First-principles data

CsRbSn2Br6 in P4/mmm, #123 by PBE+D3(BJ) → calculated energy band gap 0.65 eV
ordered AlP0.5As0.5 in P-4m2, #115 by WC → calculated energy band gap 1.31 eV